We ran r2SCAN+rVV10 on a C atom (bonded to 3 H and N; one of 3 alike) of intact adsorbed AlH3(NMe3) on Ru(0001)-p(2×2)-O (θ = 1/4, hcp sites) (surface coverage 0.99 nm⁻²) (remark: at best metastable, as a reacted form is lower) and found that its length of the shortest carbon–hydrogen bond is 1.09 Å, its d_max(C–H) is 1.10 Å, its C–N bond length is 1.47 Å and its height h above the top non-H atom of the adsorbate-free slab is 2.9 Å.